First-principles data

| Compound | System | Functional | Remark | BE of occupied level 1 (levels counted from the highest, degeneracies grouped) [eV] | BE of occupied level 2 (levels counted from the highest, degeneracies grouped) [eV] | BE of occupied level 3 (levels counted from the highest, degeneracies grouped) [eV] | BE of occupied level 4 (levels counted from the highest, degeneracies grouped) [eV] | BE of occupied level 5 (levels counted from the highest, degeneracies grouped) [eV] | BE of occupied level 6 (levels counted from the highest, degeneracies grouped) [eV] |
|---|---|---|---|---|---|---|---|---|---|
| gaseous LaH(iPr)2 | name: hydridodiisopropyllanthanum | G0W0@ωB97X-D3(BJ)//ωB97X-D3(BJ) | not checked against measurements | 7.2 | 7.6 | 8.1 | 12.1 | 12.1 | 13.8 |
| gaseous Mn(CO)5 | name: pentacarbonylmanganese | G0W0@ωB97X-D3(BJ)//ωB97X-D3(BJ) | not checked against measurements | 7.5 | 8.4 | 8.8 | 9.2 | 14.5 | 14.5 |
| gaseous SbEt | name: ethylantimony | G0W0@ωB97X-D3(BJ)//ωB97X-D3(BJ) | not checked against measurements | 8.2 | 9.5 | 10.0 | 12.9 | 13.2 | 14.1 |
| gaseous AsS | name: arsenic monosulfide | G0W0@ωB97X-D3(BJ)//ωB97X-D3(BJ) | not checked against measurements | 7.9 | 10.5 | 11.1 | 11.5 | 11.5 | 11.9 |
| gaseous Co(NH2)(iPr-amd) | name: amido(N,N'-diisopropylacetamidinato)cobalt | G0W0@ωB97X-D3(BJ)//ωB97X-D3(BJ) | not checked against measurements | 7.6 | 8.3 | 8.4 | 8.5 | 8.7 | 9.1 |
| gaseous SiH3(SH) | name: (sulfanyl)silane | G0W0@ωB97X-D3(BJ)//ωB97X-D3(BJ) | - | 10.1 | 12.0 | 12.9 | 13.2 | 14.7 | 18.2 |
| gaseous IrBr4 | name: iridium tetrabromide | G0W0@ωB97X-D3(BJ)//ωB97X-D3(BJ) | not checked against measurements; a ground state's spin is unsure | 9.2 | 9.4 | 9.8 | 10.6 | 10.9 | 11.8 |
| gaseous Rh(acac) | name: (acetylacetonato)rhodium | G0W0@ωB97X-D3(BJ)//ωB97X-D3(BJ) | not checked against measurements; a ground state's spin is unsure; spin-contaminated | 7.3 | 7.6 | 8.3 | 8.9 | 10.6 | 11.1 |